DFT results

Compound  Space group  System  Theory  Result
orthorhombic Cu₈In₂SnPbSb₄  Cmmm, No. 65  in the Au₈In₂SnPbSb₄ lattice  r²SCAN  average nearest-neighbour interatomic distance 2.803 Å; average Cu-site bond length (6 nearest neighbors) 2.861 Å
HfZr3S3Se5  Cm  +3% shear strain between [010] and [100]  HSE06+D3  average nearest-neighbour interatomic distance 2.596 Å; min. S–1NN distance 2.536 Å; largest S–ligand distance in the first coordination shell 2.571 Å